Simulation summary

PbBa₂I₆ in P6̄2m, No. 189 by HSE06+D3 -> atomic volume 37.3 Å³/atom
SnRb₄SeCl₄ in C2/m, No. 12 by r2SCAN+rVV10 -> atomic volume 33.9 Å³/atom